Calculated properties

At the r²SCAN-D4//ωB97X-D3(BJ) level, the gas-phase dissociative electron attachment e⁻ + CuCp(N2) → Cu(N2) + Cp⁻ (remark: not checked against measurements; a ligand is only loosely held, with no true bond) shows a 0 K thermochemical limit for the reaction of 2.12 eV.
At the B2GP-PLYP-D3(BJ)//ωB97X-D3(BJ) level, the gas-phase dissociative ionization e⁻ + AlCl2(NH3) → AlCl(NH3) + Cl⁺ + 2 e⁻ (remark: not checked against measurements) shows a 0 K thermochemical limit for the reaction of 16.60 eV.
At the CCSD(T)//ωB97X-D3(BJ) level, gas-phase TiCl3⁺ production via e⁻ + TiCl3(OH) → TiCl3⁺ + OH + 2e⁻ (remark: not checked against measurements; some of this molecule's thresholds have a large triples correction) shows a 0 K thermochemical limit for the reaction of 13.40 eV.
At the ωB97M-V//ωB97X-D3(BJ) level, the gas-phase dissociative electron attachment e⁻ + Si2Cl6 → Si(SiCl3)Cl2 + Cl⁻ (remark: not checked against measurements) shows a 0 K thermochemical limit for the reaction of 1.06 eV.
At the ωB97M-V//ωB97X-D3(BJ) level, the gas-phase dissociative electron attachment e⁻ + Rh(CO)(NH3) → Rh(CO)⁻ + NH3 (remark: not checked against measurements; unsure, as CCSD(T) disagrees) shows a 0 K thermochemical limit for the reaction of 0.40 eV.
At the r²SCAN-D4//ωB97X-D3(BJ) level, the gas-phase dissociative electron attachment e⁻ + GeMe3Br → GeMe2Br + CH3⁻ (remark: not checked against measurements) shows a 0 K thermochemical limit for the reaction of 3.23 eV.
At the r²SCAN-D4//ωB97X-D3(BJ) level, the gas-phase dissociative ionization e⁻ + (CF3)2CHOH → CF3CHOH⁺ + CF3 + 2 e⁻ (parent molecule: hexafluoroisopropanol) shows a 0 K thermochemical limit for the reaction of 11.79 eV.
At the B2GP-PLYP-D3(BJ)//ωB97X-D3(BJ) level, the gas-phase DEA reaction ZnFBr + e⁻ → ZnBr + F⁻ (remark: not checked against measurements) shows a 0 K thermochemical limit for the reaction of 1.73 eV.
At the CCSD(T)//ωB97X-D3(BJ) level, the gas-phase ion-pair formation e⁻ + CuO → Cu⁺ + O⁻ + e⁻ (remark: not checked against measurements) shows a 0 K thermochemical limit for the reaction of 9.18 eV.
According to B2GP-PLYP-D3(BJ)//ωB97X-D3(BJ), gas-phase MoBr2⁺ production via e⁻ + MoBr2(CO) → MoBr2⁺ + CO + 2e⁻ (remark: not checked against measurements) has a 0 K thermochemical limit for the reaction of 9.44 eV.
According to CCSD(T)//ωB97X-D3(BJ), dissociative ionization of gas-phase AsOCl3 by electron impact to give AsCl3⁺ + O + 2e⁻ (remark: not checked against measurements) has a 0 K thermochemical limit for the reaction of 13.49 eV.
According to r²SCAN-D4//ωB97X-D3(BJ), the gas-phase ion-pair formation e⁻ + In(allyl)Me → In(allyl)⁺ + CH3⁻ + e⁻ (remark: not checked against measurements) has a 0 K thermochemical limit for the reaction of 7.74 eV.
According to CCSD(T)//ωB97X-D3(BJ), the As⁻ + OH channel in DEA to As(OH) in the gas phase (remark: not checked against measurements) has a 0 K thermochemical limit for the reaction of 2.41 eV.
At the r²SCAN-D4//ωB97X-D3(BJ) level, the gas-phase dissociative electron attachment e⁻ + InCpMe2 → InCpMe⁻ (rearranged) + CH3 (remark: not checked against measurements) shows a 0 K thermochemical limit for the reaction of 0.54 eV.
According to B2GP-PLYP-D3(BJ)//ωB97X-D3(BJ), the gas-phase DEA reaction MnOCl + e⁻ → MnO + Cl⁻ (remark: not checked against measurements) has a 0 K thermochemical limit for the reaction of 0.46 eV.
At the r²SCAN-D4//ωB97X-D3(BJ) level, the gas-phase dissociative electron attachment e⁻ + Ru(EtCp) → Ru + EtCp⁻ (remark: not checked against measurements; an atom's spin-orbit lowering may be too small) shows a 0 K thermochemical limit for the reaction of 1.51 eV.